Simulation summary

Formula, Space group, System, Method, Remark, Result
hexagonal La₂O₃, -, "scandium–vacancy pair moving on the lanthanum sublattice, charge state -3", DFT (r2SCAN), this method missed its lab check, energy barrier for diffusion within the (0 0 1) plane 1.73 eV
Zn₃BeTe₄, P-43m, vacant zinc site, r2SCAN+rVV10 with HSE06 band edges, further charges may be stable, double acceptor level (1−/2−) above E_v 0.67 eV; double acceptor level (1−/2−) below E_c 2.11 eV
LaAuGe, P6₃mc, "(0001) face, top layer a half-occupied layer of La, then Au and, on the other side, top layer a half-occupied layer of La, then Ge", DFT (r2SCAN), -, average surface formation energy 1.26 J m-2; isotropic part of the mean tensile surface stress 0.3 N/m
AgCu₂SbTe₄, I-42m, "(112) face, top layer AgCu₂Sb, then 2 Te", r2SCAN+rVV10, -, work function 4.42 eV
Ba5Si2N6, P212121, "(001) surface, ending in Ba over BaN", DFT (r2SCAN), "The ionisation energy lies outside the usual range, so it may be wrong", position of filled surface states above the valence band edge 0.17 eV; surface LUMO depth below the bulk conduction band minimum 1.40 eV; mean in-plane tensile surface stress 0.8 N/m
chalcopyrite ZnSiAs2, I-42d, interstitial Si, hybrid DFT (HSE06), -, transition level (2+/0) above E_v 0.82 eV; transition level (2+/0) below E_c 0.95 eV; acceptor level (0/1−) above E_v 1.54 eV; acceptor level (0/1−) below E_c 0.23 eV; double acceptor level (1−/2−) above E_v 1.60 eV; double acceptor level (1−/2−) below E_c 0.17 eV
trirutile ZnSb₂O₆, -, substitutional tungsten impurity at the antimony site, r2SCAN with HSE06 band edges, further charges may be stable, number of unpaired spins in charge state +1 0.00; number of unpaired spins in charge state 0 1
melilite-type Pr₂Be₂GeO₇, -, "(201) face, top layer 2 O, then O, from the bulk band edges", hybrid DFT (HSE06), 4f levels left out, conduction band minimum below the vacuum level 0.98 eV
wurtzite GaN, -, "interstitial phosphorus (Pᵢ) diffusion, charge state +3", RPA+ on HSE06's orbitals, this method missed its lab check, energy barrier for diffusion within the (0 0 1) plane 1.14 eV
wolframite InNbO₄, -, substitutional vanadium impurity at the niobium site, r2SCAN with HSE06 band edges, -, number of unpaired spins in charge state +4 0.00; number of unpaired spins in charge state +3 1; number of unpaired spins in charge state +2 0.00; number of unpaired spins in charge state 0 0.00; number of unpaired spins in charge state -1 1; number of unpaired spins in charge state -2 2
ScTiTe₄, P2/m, -, r2SCAN+rVV10, -, density of states at the Fermi level with spin-orbit coupling 0.31 per eV per atom
Ba₂CaTeO₆, Fm-3m, calcium-on-tellurium antisite defect, hybrid DFT (HSE06), -, double acceptor level (1−/2−) above E_v 1.72 eV; double acceptor level (1−/2−) below E_c 3.50 eV; transition level (2−/4−) above E_v 2.50 eV; transition level (2−/4−) below E_c 2.72 eV